MgZn4S5 (P3m1)
functional: the study of doping limits (r2SCAN+rVV10, against HSE06's band edges)
E_CBM − E_pin for n-type doping: 0.25 eV
p-type doping limit relative to the valence band maximum: -0.12 eV